We ran DFT-r2SCAN on the Va_Sc⁰ defect (site 3 of 3) in Sc5Rh6Ga (Immm) (24-site supercell) and found that its mean outward NN displacement Δr around the defect is 0.068 Å and its maximum atomic displacement in the host lattice is 0.145 Å.

When the Va_Li⁰ defect (site 2 of 2) in Li2AgMnCl6 (P1) (30-site supercell) is calculated with DFT-r2SCAN, the mean outward NN displacement Δr around the defect is 0.082 Å and the maximum atomic displacement in the host lattice is 0.287 Å.

We ran DFT-r2SCAN on the Al_Ga⁰ defect (site 2 of 3) in Ga5AlP6 (P-4m2) (48-site supercell) and found that its mean outward NN displacement Δr around the defect is 0.002 Å and its maximum atomic displacement in the host lattice is 0.004 Å.

We ran DFT-r2SCAN on the Al_Ru⁰ defect in Hf2RuAl3 (R-3m) (24-site supercell) and found that its mean outward NN displacement Δr around the defect is 0.068 Å and its maximum atomic displacement in the host lattice is 0.072 Å.

When a neutral Ir vacancy (site 1 of 2) in Mo12Ir2PtAl (Pmm2) (32-atom cell) is calculated with DFT-r2SCAN, the mean outward NN displacement Δr around the defect is -0.059 Å and the maximum atomic displacement in the host lattice is 0.078 Å.

We ran rVV10 on the Va_Se⁰ defect in ordered PbS0.75Se0.25 (Pmm2) (32-site supercell) and found that its mean outward NN displacement Δr around the defect is -0.124 Å and its maximum atomic displacement in the host lattice is 0.248 Å.

We ran rVV10 on the Va_S⁰ defect (2-fold site) in Sb2S2Se (C2/m) (30-site supercell) and found that its mean outward NN displacement Δr around the defect is -0.048 Å and its maximum atomic displacement in the host lattice is 0.195 Å.

When the Va_O⁰ defect (site 1 of 3) in BaRuCoO5 (C2/c) (32-site supercell) is calculated with DFT-r2SCAN (remark: doubtful), the mean outward NN displacement Δr around the defect is 0.076 Å and the maximum atomic displacement in the host lattice is 0.903 Å.

When a neutral Ta vacancy (next to 4 Fe, 4 Nb and 6 Ta) in Ta3Nb2Fe (Cmmm) (24-atom cell) is calculated with DFT-r2SCAN, the mean outward NN displacement Δr around the defect is -0.019 Å and the maximum atomic displacement in the host lattice is 0.095 Å.

When the Va_Sr⁰ defect in Sr2PtNiO6 (R-3) (40-site supercell) is calculated with DFT-r2SCAN, the mean outward NN displacement Δr around the defect is 0.069 Å and the maximum atomic displacement in the host lattice is 0.184 Å.

When a neutral N vacancy (site 3 of 4) in InAlN2 (Pmn21) (32-atom cell) is calculated with DFT-r2SCAN, the mean outward NN displacement Δr around the defect is 0.024 Å and the maximum atomic displacement in the host lattice is 0.244 Å.

We ran DFT-r2SCAN on a neutral Sn-on-Ga antisite (site 1 of 2) in MgGa2SnO6 (R3) (40-atom cell) and found that its mean outward NN displacement Δr around the defect is 0.054 Å and its maximum atomic displacement in the host lattice is 0.090 Å.

We ran DFT-r2SCAN on a neutral Ga-on-Ni antisite (site 3 of 4) in Ni9ZnGa2 (P4/mmm) (48-atom cell) and found that its mean outward NN displacement Δr around the defect is 0.025 Å and its maximum atomic displacement in the host lattice is 0.108 Å.

We ran DFT-r2SCAN on the Va_S⁰ defect (next to 4 Zn) in MgZn3S2Se2 (Pm) (32-site supercell) and found that its mean outward NN displacement Δr around the defect is -0.204 Å and its maximum atomic displacement in the host lattice is 0.628 Å.

We ran DFT-r2SCAN on the Ni_Pt⁰ defect in V6PtNi (Pm-3) (32-site supercell) and found that its mean outward NN displacement Δr around the defect is -0.044 Å and its maximum atomic displacement in the host lattice is 0.044 Å.

We ran DFT-r2SCAN on a neutral Cd vacancy in CdZn2S2Te (P3m1) (24-atom cell) and found that its mean outward NN displacement Δr around the defect is -0.130 Å and its maximum atomic displacement in the host lattice is 0.179 Å.

We ran DFT-r2SCAN on a neutral In vacancy (5-fold site) in Cd2In2O5 (R3m) (36-atom cell) and found that its mean outward NN displacement Δr around the defect is 0.333 Å and its maximum atomic displacement in the host lattice is 1.244 Å.

When the Va_Sc⁰ defect in YScCu (I4mm) (27-site supercell) is calculated with DFT-r2SCAN, the mean outward NN displacement Δr around the defect is 0.361 Å and the maximum atomic displacement in the host lattice is 2.558 Å.

We ran DFT-r2SCAN on the In_Cu⁰ defect (site 2 of 2) in ordered Cu3In0.5Ga0.5 (P-6m2) (24-site supercell) and found that its mean outward NN displacement Δr around the defect is 0.082 Å and its maximum atomic displacement in the host lattice is 0.166 Å.

When a neutral Fe vacancy (site 2 of 2) in LaFe2Si (R3m) (32-atom cell) is calculated with DFT-r2SCAN, the mean outward NN displacement Δr around the defect is -0.043 Å and the maximum atomic displacement in the host lattice is 0.199 Å.

We ran DFT-r2SCAN on a neutral Ga vacancy (site 5 of 7) in Ga7NP2As4 (P1) (28-atom cell) and found that its mean outward NN displacement Δr around the defect is -0.165 Å and its maximum atomic displacement in the host lattice is 0.210 Å.

We ran DFT-r2SCAN on a neutral Al vacancy (site 1 of 6) in NiCu3Al6 (P3m1) (30-atom cell) and found that its mean outward NN displacement Δr around the defect is -0.034 Å and its maximum atomic displacement in the host lattice is 0.156 Å.

When a neutral Ta vacancy (next to 8 Ta) in Ta3Nb (P4/mmm) (32-atom cell) is calculated with DFT-r2SCAN, the mean outward NN displacement Δr around the defect is -0.146 Å and the maximum atomic displacement in the host lattice is 0.147 Å.

When a neutral Ge-on-Cd antisite in Cd2GeSe4 (I-42m) (35-atom cell) is calculated with DFT-HSE06, the mean outward NN displacement Δr around the defect is 0.061 Å and the maximum atomic displacement in the host lattice is 0.062 Å.